Simulation summary

With ωB97X-D3(BJ), we obtain for gaseous AlMe(NH3) (name: ammine(methyl)aluminium) an Al–C distance of 2.018 Å, an Al–N distance of 2.248 Å and a θ_C-Al-N of 86 °.